Co3Sb2O6 (space group I-43m) | r2SCAN+U | volume per atom: 17 Å^3/atom
Ag3 Al3 Mg8 S14 (space group P2₁) | HSEsol | calculated direct band gap: 3.77 eV | D_calc: 2.84 g/cc | energy above the lowest-energy combination of other phases: 38 meV/atom
Cr1 Fe3 O6 (space group R3̄), transition: Curie | r2SCAN+U fit to orders, mean field | Curie temperature T_C in the mean-field approximation (energy-mapping method): 886 K
ordered Zr₀.₂Ti₀.₈N (space group I4/m) | r2SCAN | volume per atom: 10 Å^3/atom
aluminum phosphide (space group Pbca) | r2SCAN | D_calc: 2.24 g/cc | energy above the lowest-energy combination of other phases: 77 meV/atom | E_coh per atom: 4.16 eV per atom [experiment: AlP (F-43m): cohesive energy 4.26 eV per atom (bulk 3D crystal); AlP (zincblende, F-43m): density 2.42 g/cm³ (298 K)]
Lu1 Mn2 (space group Cmcm) | r2SCAN | magnetic moment per atom: 0.0 μ_B/atom
Hf1 S1 Se2 Sn1 (space group Pmn2₁) | HSE06+D3 | ΔH_f: -1.2 eV per atom
bismuth telluroiodide (space group Pnma) | r2SCAN+D4 | D_calc: 6.78 g/cc | energy above the lowest-energy combination of other phases: 37 meV/atom [experiment: BiTeI (P3m1): density 6.91 g/cm³ (experimental density)]
Ga3 Ni1 Zr2 (space group Cm) | r2SCAN | D_calc: 7.52 g/cc | energy above the lowest-energy combination of other phases: 16 meV/atom | E_coh per atom: 4.74 eV per atom | total density of states (TDOS) at E_F: 0.46 per eV per atom
F1 Na1 Ra1 S1 (space group P4/nmm) | DD-r2SCANH with spin-orbit coupling | DD-r²SCANH E_g(min. direct) − E_g(fundamental): 0.00 eV
F6 Ga1 Gd1 (space group R3̄) | r2SCAN | volume per atom: 15 Å^3/atom
I4 S1 Se8 V4 (space group P4/nmm) | r2SCAN+rVV10 | D_calc: 4.61 g/cc | energy above the lowest-energy combination of other phases: -16 meV/atom | E_coh per atom: 3.62 eV per atom
Ti2MoGe6 (space group C222) | the RPA on formation and cohesion (on PBEsol's orbitals) (remark: from hcp Ti) | E_f (RPA): -0.34 eV per atom
NiMn2FeO6 (space group R3) | r2SCAN | magnetic moment per atom: 1.4 μ_B/atom
Cs2 Cu1 Sb1 (space group Cmcm) | a fit to the RPA's screening (on r2SCAN's bands) | inverse range of the dielectric screening: 1.10 Å⁻¹
F6 Na1 Pd1 (space group R3̄) | r2SCAN | volume per atom: 14 Å^3/atom
Al1 Mn2 O6 P1 (space group C2) | r2SCAN+U | maximum atomic magnetic moment μ_max: 4.17 Bohr magnetons | μ_0M: 0.00 T | ferromagnetic stabilization energy relative to the lowest competing magnetic order: -20.1 meV per magnetic atom
B4 Fe1 Mn3 (space group Pm) | PBE | magnetic moment per atom: 0.9 μ_B/atom
orthorhombic TiNiSi (space group Pnma) | PBE | D_calc: 5.64 g/cc | energy above the lowest-energy combination of other phases: -83 meV/atom | E_coh per atom: 5.72 eV per atom | total density of states (TDOS) at E_F: 0.15 per eV per atom
lead bromide iodide (space group Pnma) | r2SCAN | ΔH_f: -0.9 eV per atom
Cr5 Mn1 O16 (space group P2₁/c), element: Li | r2SCAN+U | average voltage V_ave on Li uptake: 4.62 V | gravimetric capacity when filled with Li: 92 mAh/g
As1 Sb2 Sm2 Te1 (space group P4mm) | r2SCAN (remark: 4f moments left out) | magnetic moment per atom: 0.0 μ_B/atom
Mg1 Na3 Nb1 O5 (space group P2/c) | r2SCAN | ΔH_f: -2.5 eV per atom
CsLuSe2 (space group P-6m2) | HSE06 | calculated direct band gap: 2.92 eV